DFT results

Task: estimate the r²SCAN result for ErMo15C8 (erbium molybdenum carbide) (space group Cm).
Answer: density 9.25 g cm⁻³, energy relative to competing phases 40 meV per atom and electronic DOS g(E_F) 0.42 per eV per atom